First-principles data

HgK₂Te (space group Fm3̄m) by HSE06 -> calculated VBM–CBM gap 2.4 eV
ZnMgGeSeBrCl₃ (space group P3m1) by HSEsol -> calculated VBM–CBM gap 2.9 eV
VAg₂Cs₄AsTe₈ (space group P1̄) by r2SCAN+rVV10 -> calculated VBM–CBM gap 0.6 eV
WCuRbCs₂TeS₄ (space group P2₁/m) by r2SCAN+rVV10 -> calculated VBM–CBM gap 1.0 eV
In₁₂BeHg₅Cu₁₂S₃₀ (space group P1) by r2SCANh -> calculated VBM–CBM gap 0.8 eV
GeAs2Te4 (space group R-3m) by HSE06+D3 -> calculated VBM–CBM gap 0.2 eV
Sr₆NaO₆F (space group R3̄) by r2SCAN -> calculated VBM–CBM gap 4.3 eV
Na2NbI6 (space group R-3) by HSE06 -> calculated VBM–CBM gap 1.1 eV